Task: estimate the r²SCAN result for an In atom (neighbours O at 2.03, 2.05, 2.07 and 2.13 Å; nearest metal Zn at 3.11 Å; 2.36 Å from the defect) at an O vacancy (charge +2; the missing O was bonded to 2 In and 1 Ga; nearest metals In at 2.4 Å, In at 2.5 Å, Ga at 2.9 Å, Ga at 3.0 Å and Zn at 3.1 Å) in amorphous InGaZnO4 of low density (5.53 g/cm³) (remark: not checked against measurements; a learned potential made the glass; without the cell's charged background, about 0.2 eV higher per unit of positive charge; with the core hole its sign may differ).
Answer: initial-state In 1s core-level shift (CLS) from the mean In binding energy in the defect-free film 0.77 eV and initial-state In 1s core-level binding energy shift relative to the same atom in the defect-free structure 0.49 eV